Computed values

Ba3Au2Bi4 (C2/m)
functional: r2SCAN+rVV10
plasma frequency: 2.27 eV
rms Fermi velocity: 4.46 ×10⁵ m/s
resistivity times mean free path: 45.5 ×10⁻¹⁶ Ω m²
lowest plasma frequency: 0.99 eV
highest plasma frequency: 3.02 eV
resistivity times mean free path along best axis: 27.3 ×10⁻¹⁶ Ω m²

NiRu3Sb12 (R-3, no. 148)
functional: r2SCAN+rVV10
field gradient Vzz (Ni): -0.58 ×10²¹ V/m²
field gradient's asymmetry (Ni): 0.00
quadrupole coupling size (Ni): 2.26 MHz
highest NQR line (Ni): 1.13 MHz
field gradient Vzz (Ru): 3.32 ×10²¹ V/m²
field gradient's asymmetry (Ru): 0.10